First-principles data

La4NiO8 (space group #65) by the filling of voids (a learned potential's choice of filling) -> lithium uptake in atoms per formula unit 1
VSi2O6 (space group #2), element: Li by the filling of voids (a learned potential's choice of filling) -> lithium uptake in atoms per formula unit 0.5
PdMo2O8 (space group #58), element: Li by the filling of voids (r²SCAN) -> lithium uptake in atoms per formula unit 2